Simulation summary

Within r2SCAN meta-GGA, MgRhIrIn (F-43m, cubic) is found to have a formation energy per atom of -0.47 eV atom⁻¹.
Within r2SCAN+rVV10, ScPS4 (P-1) is found to have a formation energy per atom of -1.09 eV atom⁻¹.
Pr2GeO4(CN2) (P-1) was studied in r2SCAN meta-GGA, where its formation energy per atom equals -2.15 eV atom⁻¹.
Within r2SCAN+rVV10, Ba4AsSe2I (P2/m, monoclinic) is found to have a formation energy per atom of -2.02 eV atom⁻¹.
Cs3RhI6 (C2/m, monoclinic) was studied in r2SCAN+rVV10, where its formation energy per atom equals -1.15 eV atom⁻¹.
LaPtSi (P213, cubic) was studied in r2SCAN meta-GGA, where its formation energy per atom equals -1.25 eV atom⁻¹.
HgV4Cl8 (C2/m, monoclinic) was studied in r2SCAN+U, where its formation energy per atom equals -1.45 eV atom⁻¹.
Within r2SCAN meta-GGA, Ba3In2Ge2 (Immm, orthorhombic) is found to have a formation energy per atom of -0.66 eV atom⁻¹.
Ce4C2Br5 (Immm) was studied in r2SCAN+rVV10, where its formation energy per atom equals -1.60 eV atom⁻¹.
Within r2SCAN+rVV10, NaBiCuBr5 (C2/c, monoclinic) is found to have a formation energy per atom of -0.90 eV atom⁻¹.
YMn2Al10 (Cmcm, orthorhombic) was studied in r2SCAN meta-GGA, where its formation energy per atom equals -0.29 eV atom⁻¹.
Rb2AgEuF6 (P-1, triclinic) was studied in r2SCAN meta-GGA, where its formation energy per atom equals -2.98 eV atom⁻¹.